thermal ALD of Ir on Ir(111) using Ir(CH₂CHCH₂)(CO)₃ and HCHO (doses: 10 Pa for 2 s then 100 Pa for 10 s, with 5 s purges) was studied in a mean-field microkinetic model on RPBE//rev-vdW-DF2 (worse than guessing on published processes) (remark: this model missed its lab check; the model has no sink for the precursor's carbon, so any that stays limits growth; unlimited, CVD-like growth from an endless supply of gas, with solid C favoured), where its net per-cycle Ir growth at 300 °C equals 41 atoms/nm² and its net per-cycle Ir growth at 400 °C equals 1900 atoms/nm². the gas-phase dissociative ionization e⁻ + MgH(NiPr2) → Mg(NiPr2)⁺ (rearranged) + H + 2 e⁻ was studied in r2SCAN-D4//ωB97X-D3(BJ) (remark: not checked against measurements), where its thermodynamic threshold (T = 0 K) equals 9.38 eV.